r2SCAN+D3(BJ) predicts that Hf2SSe2Te [#6] has a cell length a of 6.431 Å, a lattice parameter b of 3.767 Å, a c-axis lattice parameter of 6.510 Å, a calculated density of 7.102 g/cm3, a mean nearest-neighbour distance of 2.631 Å and an average distance d_avg from Hf to the 6 nearest atoms of 2.685 Å.
r2SCAN gives Al substituting for Cd in Ba2Cd [I4/mmm] (1 in 9) a cell length a of 4.280 Å, a c-axis lattice parameter of 15.47 Å, a doped-site bond distance d_avg, averaged over the 8 nearest neighbours of 3.581 Å and a relative change in mean atomic volume of -0.268 %.
r2SCAN predicts that kesterite ZnCu2GeTe4 has a cell length a of 6.030 Å and a c-axis lattice parameter of 11.97 Å.
r2SCAN predicts that AlPtLu [#62] has a cell length a of 6.732 Å, a lattice parameter b of 4.352 Å and a c-axis lattice parameter of 7.663 Å.
PBEsol predicts that a tin atom occupying an indium lattice site (site 1 of 2) in In2ZnRh4Fe [#123] (25% Sn doping) has a cell length a of 4.367 Å, a c-axis lattice parameter of 6.158 Å, a doped-site bond distance d_avg, averaged over the 8 nearest neighbours of 2.659 Å and a relative change in mean atomic volume of 0.097 %.
PBEsol gives Fe substituting for Co (next to 9 Co and 3 Cu) in Co3Ni3Cu [R3m] (16.7% Fe) a cell length a of 2.454 Å, a c-axis lattice parameter of 42.47 Å, a doped-site bond distance d_avg, averaged over the 12 nearest neighbours of 2.481 Å and a relative change in mean atomic volume of 0.237 %.
r2SCAN gives Sc2ZrCo3 [P4/mmm] a cell length a of 3.170 Å and a c-axis lattice parameter of 9.489 Å.
r2SCAN gives a tin atom occupying an antimony lattice site (site 2 of 5) in Ga4In4As3Sb5 [#25] (substitution level 1/10) a cell length a of 4.350 Å, a lattice parameter b of 4.329 Å, a c-axis lattice parameter of 25.01 Å, a doped-site bond distance d_avg, averaged over the 4 nearest neighbours of 2.714 Å and a relative change in mean atomic volume of -0.207 %.
PBEsol predicts that zinc metavanadate [#5] (remark: doubtful: this method may have relaxed the cell to another structure than the given one) has a cell length a of 9.893 Å, a lattice parameter b of 3.606 Å and a c-axis lattice parameter of 6.735 Å.
r2SCAN gives TiSc3N4 [#65] a cell length a of 6.262 Å, a lattice parameter b of 8.831 Å and a c-axis lattice parameter of 3.122 Å.
r2SCAN gives C substituting for O (1-fold site) in tetragonal PbTiO3 [P4mm] (1 in 18) a cell length a of 3.838 Å, a c-axis lattice parameter of 4.535 Å, a mean dopant–nearest-neighbour distance of 2.024 Å and a relative change in mean atomic volume of 0.851 %.
r2SCAN predicts that tungsten(VI) oxide [#113] has a cell length a of 7.565 Å and a c-axis lattice parameter of 3.899 Å.